First-principles data

HSE06@PBE predicts that hexagonal ordered Mg0.5Zn0.5Se (space group P6_3mc) (at 2 GPa) has a theoretical lowest direct bandgap of 2.930 eV.
PBE gives cubic CsPbBr3 (space group Pm-3m) a theoretical lowest direct bandgap of 1.728 eV.